Simulation summary

[rev-vdW-DF2] PdPtSi₄ in Fdd2 (remark: doubtful: it includes the strain energy of another functional's geometry): formation energy per atom = -0.29 eV per atom
[PET-MAD-S 1.6 (machine-learned potential)] ordered Sr₂PtCd₃Al₀.₅Ga₃.₅ in I4̄2m: formation energy per atom = -0.44 eV per atom
[LDA] Fe₃PtNi₄ in Cmmm (remark: doubtful: it includes the strain energy of another functional's geometry): formation energy per atom = -0.02 eV per atom
[MACE-MPA-0 (machine-learned potential)] ordered Sn₀.₅Ge₀.₅Se₀.₅Te₀.₅ in R3m: formation energy per atom = -0.27 eV per atom
[r2SCAN] Al₈P₅Bi₃ in Pm: formation energy per atom = -0.37 eV per atom
[PBEsol] ordered Cs₂AuCuTe₀.₅SeS₀.₅ in P1 (remark: doubtful: it relaxed to a cell whose proportions differ from the given one's by over 8%): formation energy per atom = -0.70 eV per atom
[LDA] K₂NbCl₂Br₄ in C2/m (remark: doubtful: it includes the strain energy of another functional's geometry): formation energy per atom = -1.62 eV per atom
[WC] Cu₄Zn₂SnPbS₈ in Pm: formation energy per atom = -0.47 eV per atom
[LDA] ordered Sb₂Se₀.₅Te₂.₅ in P2/m: formation energy per atom = -0.14 eV per atom
[PBEsol] BaPdSiGe₂ in I4mm: formation energy per atom = -0.62 eV per atom
[PBEsol] Ir₃Rh₅ in P4/mmm: formation energy per atom = -0.02 eV per atom
[MACE-MPA-0 (machine-learned potential)] PdPtNi₃ in Pm: formation energy per atom = 0.01 eV per atom
[r2SCAN] Sc₄Au₂CuGa in R3̄m: formation energy per atom = -0.68 eV per atom
[MS-PBEl] NbNiPt in Pmmn (remark: doubtful: it includes the strain energy of another functional's geometry): formation energy per atom = -0.52 eV per atom
[r2SCAN] RuCo₃Ni₃Zn in Fmm2 (remark: doubtful: it includes the strain energy of another functional's geometry): formation energy per atom = 0.05 eV per atom
[HSE06] ZrNbFe2P2 in Pmn21 (remark: doubtful: it includes the strain energy of another functional's geometry): formation energy per atom = -0.65 eV per atom
[MS-PBEl] ordered AlP₀.₅As₀.₅ in I4̄2d: formation energy per atom = -0.63 eV per atom
[r2SCAN] Sr₂Ag₃GaAl₄ in P4̄m2: formation energy per atom = -0.30 eV per atom
[HSE06] ZrRuPdGa in I-4m2 (remark: doubtful: it includes the strain energy of another functional's geometry): formation energy per atom = -0.81 eV per atom
[r2SCAN-L] NbW₃Ni₄Ge₄ in Pm (remark: doubtful: it includes the strain energy of another functional's geometry): formation energy per atom = -0.11 eV per atom
[OFR2] MoIr₂ in I4₁/amd (remark: doubtful: it includes the strain energy of another functional's geometry): formation energy per atom = -0.28 eV per atom
[MACE-MPA-0 (machine-learned potential)] TiFe₂Al₅ in I4/mmm (remark: doubtful: it relaxed to a cell whose proportions differ from the given one's by over 8%): formation energy per atom = -0.37 eV per atom
[HSE06] MoPt₄ in I4/mmm (remark: doubtful: it includes the strain energy of another functional's geometry): formation energy per atom = -0.23 eV per atom
[SCAN] Ta₃SiGe₄ in P4̄3m (remark: doubtful: it includes the strain energy of another functional's geometry): formation energy per atom = 0.92 eV per atom
[r2SCAN] Ba₂CPNBr₂ in Cm: formation energy per atom = -1.54 eV per atom
[OFR2] Zr₃NbC₂N₂ in P6̄m2 (remark: doubtful: it includes the strain energy of another functional's geometry): formation energy per atom = -1.35 eV per atom
[HSE06] Pd₇GaAs₂ in I4/mmm (remark: doubtful: it includes the strain energy of another functional's geometry): formation energy per atom = -0.61 eV per atom
[MACE-MPA-0 (machine-learned potential)] SrMg2O3 in Immm: formation energy per atom = -2.79 eV per atom
[MACE-MPA-0 (machine-learned potential)] ScInO in R3̄m: formation energy per atom = -2.11 eV per atom
[r2SCAN] Ca₂Zn₄AlSn₃ in C222: formation energy per atom = -0.29 eV per atom
[PET-OMat-S (machine-learned potential)] Zr6NbBi in Amm2: formation energy per atom = -0.02 eV per atom
[r2SCAN] Mg₄PtSn in R3̄m: formation energy per atom = -0.41 eV per atom